LiMg2ScSe4 (P2/m)
functional: HSE06
computed Eg (direct): 1.95 eV
computed band-gap energy (incl. SOC): 1.80 eV
computed spin-orbit-corrected direct band-gap energy: 1.80 eV

cubic (NH4)2NbCl6 (Fm-3m, no. 225)
functional: HSE06
computed Eg (direct): 1.65 eV

monoclinic Ba6PN2F3 (C2/m, no. 12)
functional: r²SCAN+rVV10
computed Eg (direct): 1.24 eV

trigonal KCaScCl6 (P-31c, no. 163)
functional: HSE06
computed Eg (direct): 5.85 eV
computed band-gap energy (incl. SOC): 5.81 eV